DFT results

According to GGA-PBEsol, a 2D sheet of VSn2S6 (-1% biaxial strain in its plane) has an avg. NN distance rNN of 2.448 Å, a distance between the outermost atomic planes of 3.040 Å, a smallest first-neighbour distance of tin of 2.527 Å and a largest Sn–ligand distance in the first coordination shell of 2.586 Å.
At the MACE-MPA-0 (machine-learned potential) level, Sr2ZrSnO6 [I4/m] shows a lowest optical phonon frequency at Γ (imaginary shown as negative) of -80.54 1/cm.